Calculated properties

According to LDA, the (010) surface of InAl3Sb4 (space group Cm) (11.1 Å film) (remark: doubtful: it includes the strain energy of another functional's geometry) has a surface energy per unit area of 0.67 J m-2.
According to PET-OMat-S (machine-learned potential), the (110) facet of Ag1 Pd5 Sc4 (space group No. 123) (slab thickness = 9.3 Å) has a surface energy per unit area of 1.08 J m-2.
At the PBEsol level, the (010) facet of Al1 Ca2 Ga3 (space group No. 8) (slab thickness = 9.0 Å) shows a surface energy per unit area of 1.00 J m-2.
At the optB88-vdW level, the (010) facet of Fe2P2O7 (ferrous pyrophosphate) (space group No. 12) (slab thickness = 4.0 Å) (remark: doubtful: it includes the strain energy of another functional's geometry) shows a surface energy per unit area of 0.93 J m-2.
According to PBEsol, the (001) facet of β-potassium borohydride (slab thickness = 6.5 Å) has a surface energy per unit area of 0.12 J m-2.
According to r2SCAN, the (110) facet of Co3 Zn1 (space group No. 123) (slab thickness = 5.3 Å) has a surface energy per unit area of 2.08 J m-2.
According to vdW-DF2, the (11-20) surface of BeHgZn2S4 (space group R3m) (3.8 Å film) (remark: doubtful: it includes the strain energy of another functional's geometry) has a surface energy per unit area of 0.22 J m-2.
According to PET-OMat-S (machine-learned potential), the (10-10) surface of Ti3In3Al2 (space group P-62m) (19.2 Å film) has a surface energy per unit area of 1.17 J m-2.
At the HSE06 level, the (010) facet of Be1 Ge1 N2 (space group No. 33) (slab thickness = 8.9 Å) shows a surface energy per unit area of 2.10 J m-2.
According to PET-OMat-S (machine-learned potential), the (10-11) facet of Nb2O3 (niobium(III) oxide) (space group No. 148) (slab thickness = 12.5 Å) has a surface energy per unit area of 0.91 J m-2.
At the LDA level, the (11-20) facet of zirconium carbosulfide MAX phase (slab thickness = 8.5 Å) (remark: doubtful: it includes the strain energy of another functional's geometry) shows a surface energy per unit area of 2.65 J m-2.
At the r2SCAN level, the (010) facet of Rh5 W1 (space group No. 38) (slab thickness = 5.4 Å) shows a surface energy per unit area of 2.90 J m-2.
At the MACE-MPA-0 (machine-learned potential) level, the (10-10) facet of Co1 Ga6 Ni2 (space group No. 164) (slab thickness = 10.4 Å) shows a surface energy per unit area of 1.20 J m-2.
At the PBEsol level, the (10-10) facet of Ga1 Li1 O6 Pb2 (space group No. 162) (slab thickness = 14.0 Å) shows a surface energy per unit area of 1.22 J m-2.
At the sX-LDA level, the (001) facet of Ag1 As2 (space group No. 14) (slab thickness = 11.6 Å) (remark: doubtful: it includes the strain energy of another functional's geometry) shows a surface energy per unit area of 0.95 J m-2.
At the r2SCAN level, the (110) surface of Ta2SnO6 (space group C2/m) (7.1 Å film) (remark: doubtful: the cells may differ in a second way, such as a distortion that only some of them made, so their differences needn't come from the stated change) shows a surface energy per unit area of 0.55 J m-2.